Computed values

| crystal | case | functional | remark | result |
|---|---|---|---|---|
| β-Si3N4(0001) with 6.0 OH and 6.0 NH per nm² | etch step (*N)SiF3 + HF(g) + H2O(g) → *NH + H2O(g) + SiF4(g) (HF breaking the last Si-N back bond, with H2O as the proton's relay; once the site has reacted with 2 HF), 1.50 nm² cell | RPBE//r2SCAN+rVV10 | not checked against measurements; the adsorbed state has already changed a bond; the reference surface relaxed to a lower form; the surface is metastable, as it has a lower form | co-adsorption energy of the two reactant molecules (negative if bound) -0.57 eV |
| SH/H-terminated Ge(100)-(2×1), one SH and one H per dimer, with the SH groups all on one side of the row | etch step (*Ge)2(*GeH)Ge(SH) + HF(g) + HF(g) → (*Ge)2(*GeH)GeF + HF(g) + H2S(g) (HF replacing SH, with a second HF as the proton's relay), one Ge atom whose starting neighbours are S at 2.26, Ge at 2.45, Ge at 2.46 and Ge at 2.50 Å, A = 1.28 nm² | r2SCAN+rVV10 | not checked against measurements | co-adsorption energy of both molecules before reaction (negative if bound) -1.04 eV |
| Si(110), with one H on each top Si atom | etch step (*Si)(*SiH)Si(OH)2 + H2O(g) + NH3(g) → (*Si)Si(OH)3 + *SiH2 + NH3(g) (H2O breaking the Si-Si chain bond, with NH3 as the proton's relay; once the site has reacted with 1 H2O), 1.25 nm² cell | RPBE//r2SCAN+rVV10 | not checked against measurements | co-adsorption energy of the two reactant molecules (negative if bound) -0.43 eV |
| NH2-terminated α-cristobalite SiO2(101) at 4.9 NH2 nm⁻² | etch step (*O)2SiF2 + HF(g) + NH3(g) → (*O)SiF3 + *OH + NH3(g) (HF breaking the Si-O back bond, with NH3 as the proton's relay; once the site has reacted with 1 HF), 1.63 nm² supercell | HSE06-D3(BJ)//r2SCAN+rVV10 with a CCSD(T) cluster correction | not checked against measurements; the surface is metastable, as it has a lower form | co-adsorption energy of the two reactant molecules (negative if bound) -1.07 eV |
| Si0.5Ge0.5(100)-2×1 with one H saturating the dangling bond of each dimer atom | etch step (*Si)Ge(OH)3 + H2O(g) + H2O(g) → *SiH + Ge(OH)4(g) + H2O(g) (H2O breaking the last Ge-Si back bond, with a second H2O as the proton's relay; once the site has reacted with 2 H2O), reaction site: Ge, initial bonds to O: 1.78, 1.79 and 1.80 Å, to Si: 2.40 Å, bond broken: 2.40 Å, cell area: 1.22 nm² | r2SCAN+rVV10 | not checked against measurements; one random arrangement of the alloy | co-adsorption energy of the two reactant molecules (negative if bound) -1.01 eV |
| hydroxylated β-Ga2O3(010), with 5.8 terminal OH and 5.8 bridging OH per nm² | etch step *Ga + *OH + HF(g) + H2O(g) → *Ga-F + H2O(g) + H2O(g) (HF turning OH into H2O, with H2O as the proton's relay), 1.37 nm² cell | RPBE//r2SCAN+rVV10 | not checked against measurements | co-adsorption energy of the two reactant molecules (negative if bound) -0.48 eV; reaction energy ΔEr (free reactants → free products) 0.04 eV; reaction energy from separated reactants to separated products at the most favorable site found -0.50 eV; relative energy of the adsorbed product state (separated reactants = 0) -0.90 eV |
| non-crystalline Si2N2O with functional groups at areal densities of 1.7 nm⁻² (NH2), 3.4 nm⁻² (OH) and 3.4 nm⁻² (NH) | etch step (*O)SiF3 + HF(g) + HF(g) → *OH + HF(g) + SiF4(g) (HF breaking the last Si-O back bond, with a second HF as the proton's relay; once the site has reacted with 2 HF; the site also has a dative bond to *NH2), the Si whose 1.77 Å bond is severed, initially bonded to F (1.64, 1.64, 1.67 Å), N (1.75 Å) and O (1.77 Å), simulation cell of 1.18 nm² | rev-vdW-DF2//r2SCAN+rVV10 | not checked against measurements; a proton is already shared or passed in the adsorbed state; one patch of a glass that a learned potential made; one site of one small amorphous model; other bonds change too; the reference surface relaxed to a lower form; the surface is metastable, as it has a lower form | co-adsorption energy of the two reactant molecules (negative if bound) -1.38 eV |
| 4H-SiC(0001) surface with each topmost Si atom terminated by one H atom | etch step (*C)SiF3 + HF(g) + H2O(g) → *CH + H2O(g) + SiF4(g) (HF breaking the last Si-C back bond, with H2O as the proton's relay; once the site has reacted with 2 HF), 0.98 nm² supercell | rev-vdW-DF2//r2SCAN+rVV10 | not checked against measurements; on the hexagonally stacked one of this polytype's two terraces | co-adsorption energy of the two reactant molecules (negative if bound) -0.69 eV |
| AlN(10-10), with one F on each top Al and one H on each top N | etch step *AlF + *N + HF(g) + H2O(g) → *AlF-F + *N-H + H2O(g), where F is shared with Al (HF splitting its H-F bond over AlF and N, with H2O as the proton's relay), 0.93 nm² cell | rev-vdW-DF2//r2SCAN+rVV10 | not checked against measurements | co-adsorption energy of the two reactant molecules (negative if bound) -1.11 eV; reaction energy ΔEr (free reactants → free products) 1.53 eV; reaction energy from separated reactants to separated products at the most favorable site found 0.17 eV; relative energy of the adsorbed product state (separated reactants = 0) 0.93 eV |
| chlorinated rutile TiO2(110) surface with 2.6 terminal and 2.6 bridging Cl atoms per nm² | etch step *TiCl + *O + HF(g) + H2O(g) → *TiCl-F + *O-H + H2O(g) (HF splitting its H-F bond over TiCl and O, with H2O as the proton's relay), surface unit cell of 1.15 nm² | HSE06-D3(BJ)//r2SCAN+rVV10 | not checked against measurements; includes the strain of a crowded layer; sensitive to the slab's thickness | co-adsorption energy of both molecules before reaction (negative if bound) -2.02 eV |